Q: What does GGA-PBE give for the (11-20) surface of In2CO (space group R3m) (7.4 Å film)?
A: The γ_surf is 0.9 J m⁻².

Q: What does BLYP give for LuAl₃(0001) surface (space group P6₃/mmc) (film thickness 9.2 Å) (remark: doubtful: it includes the strain energy of another functional's geometry)?
A: The γ_surf is 0.8 J m⁻².

Task: estimate the GGA-PBE result for NbVN₂(112̄0) surface (space group P3m1) (film thickness 6.2 Å).
Answer: γ_surf 1.4 J m⁻²

Q: What does revPBE+D3(BJ) give for sodium bismuth sulfide(112̄0) surface (space group R3̄m) (film thickness 16.3 Å) (remark: doubtful: it includes the strain energy of another functional's geometry)?
A: The γ_surf is 0.8 J m⁻².

Task: estimate the GGA-PBEsol result for ordered AlAs₀.₅Sb₀.₅(112̄0) surface (space group P3m1) (film thickness 8.4 Å).
Answer: γ_surf 0.6 J m⁻²

Task: estimate the PET-MAD-S 1.6 (machine-learned potential) result for ordered LiMg₀.₅Cd₀.₅(110) surface (space group Fm3̄m) (film thickness 4.7 Å).
Answer: γ_surf 0.6 J m⁻²

Q: What does PET-MAD-S 1.6 (machine-learned potential) give for TaNb₅P₆(010) surface (space group Imm2) (film thickness 5.0 Å)?
A: The γ_surf is 2.7 J m⁻².

Task: estimate the GGA-PBEsol result for cadmium oxide(001) surface (space group Fm3̄m) (film thickness 11.8 Å).
Answer: γ_surf 0.7 J m⁻²
Measurements on CdO (Fm-3m) find a mean surface energy of 0.5 J/m² (rough surface enthalpy from heat of dissolution of powder, heat of solution calorimetry).

Q: What does LAK give for the (100) surface of Al5As2Sb3 (space group I-4m2) (6.3 Å film) (remark: doubtful: it includes the strain energy of another functional's geometry)?
A: The γ_surf is 0.7 J m⁻².

Q: What does GGA-PBE give for γ-TiCu(001) surface (film thickness 11.8 Å)?
A: The γ_surf is 2.5 J m⁻².

Q: What does r2SCAN+rVV10 give for tetragonal Ba122(101) surface (film thickness 3.8 Å) (remark: doubtful: it includes the strain energy of another functional's geometry)?
A: The γ_surf is 1.4 J m⁻².

Task: estimate the optB86b-vdW result for B1 yttrium monoselenide(001) surface (film thickness 8.5 Å) (remark: doubtful: it includes the strain energy of another functional's geometry).
Answer: γ_surf 0.7 J m⁻²

Q: What does CHGNet 0.3.0 (machine-learned potential) give for Cd₂PI(112̄0) surface (space group R3m) (film thickness 4.3 Å)?
A: The γ_surf is 0.2 J m⁻².

Task: estimate the EAM (force field) result for ordered W₀.₆Mo₀.₄(010) surface (space group Fmmm) (film thickness 6.7 Å).
Answer: γ_surf 2.4 J m⁻²

Q: What does SevenNet-0+D3(BJ) (machine-learned potential) give for ordered Ca₂Si₀.₅Ge₀.₅(101) surface (space group P4/mmm) (film thickness 4.1 Å)?
A: The γ_surf is 0.6 J m⁻².

Q: What does GGA-PBEsol give for the (10-10) surface of AlIn2Ga3As6 (space group P31m) (18.4 Å film)?
A: The γ_surf is 0.5 J m⁻².

Task: estimate the PET-MAD-S 1.6+D3(BJ) (machine-learned potential) result for ordered Ga₀.₂₅Al₀.₇₅N(112̄0) surface (space group P3m1) (film thickness 7.9 Å).
Answer: γ_surf 2.6 J m⁻²

Q: What does r²SCAN give for PtPb₄(100) surface (space group P4/nbm) (film thickness 10.0 Å) (remark: doubtful: it includes the strain energy of another functional's geometry)?
A: The γ_surf is 0.5 J m⁻².

Task: estimate the PET-OMat-S (machine-learned potential) result for Cs₂ZrPAs(010) surface (space group Immm) (film thickness 5.3 Å).
Answer: γ_surf 0.2 J m⁻²

Q: What does RPBE give for MnFePdSi(110) surface (space group F4̄3m) (film thickness 4.1 Å) (remark: doubtful: it includes the strain energy of another functional's geometry)?
A: The γ_surf is 1.4 J m⁻².

Task: estimate the GGA-PBEsol result for the (010) surface of NbW (space group Cmme) (9.2 Å film) (remark: doubtful: it includes the strain energy of another functional's geometry).
Answer: γ_surf 3.0 J m⁻²

Task: estimate the MACE-MPA-0+D3(BJ) (machine-learned potential) result for wurtzite indium antimonide(112̄0) surface (film thickness 9.4 Å).
Answer: γ_surf 0.5 J m⁻²

Task: estimate the GGA-PBE result for zinc metasilicate(100) surface (space group C2/m) (film thickness 17.8 Å).
Answer: γ_surf 1.6 J m⁻²

Task: estimate the GGA-PBE result for RuNiGe₂(100) surface (space group Pmn2₁) (film thickness 4.7 Å).
Answer: γ_surf 1.6 J m⁻²

Task: estimate the GGA-PBEsol result for W₂Ta(101̄0) surface (space group P3̄m1) (film thickness 15.8 Å) (remark: doubtful: it includes the strain energy of another functional's geometry).
Answer: γ_surf 3.7 J m⁻²

Task: estimate the rev-vdW-DF2 result for ZnSnAsSb(112̄0) surface (space group R3m) (film thickness 6.4 Å) (remark: doubtful: it includes the strain energy of another functional's geometry).
Answer: γ_surf 0.6 J m⁻²

Q: What does SevenNet-l3i5 (machine-learned potential) give for diniobium carbide(112̄0) surface (space group P3̄m1) (film thickness 6.3 Å)?
A: The γ_surf is 2.6 J m⁻².

Task: estimate the GGA-PBE result for InSn₂(001) surface (space group P2₁) (film thickness 9.0 Å).
Answer: γ_surf 0.4 J m⁻²

Task: estimate the MACE-MPA-0 (machine-learned potential) result for NiCuAl₂(110) surface (space group P4/mmm) (film thickness 4.1 Å).
Answer: γ_surf 1.3 J m⁻²

Q: What does GGA-PBEsol give for BaCo₂As₂(101) surface (space group I4/mmm) (film thickness 11.1 Å)?
A: The γ_surf is 1.0 J m⁻².

Task: estimate the GGA-PBE result for ScZnAlO₄(112̄0) surface (space group R3m) (film thickness 6.4 Å) (remark: doubtful: it includes the strain energy of another functional's geometry).
Answer: γ_surf 1.0 J m⁻²

Q: What does GGA-PBE give for ordered Hg₀.₅Zn₀.₅Te(112̄0) surface (space group P3m1) (film thickness 4.5 Å)?
A: The γ_surf is 0.1 J m⁻².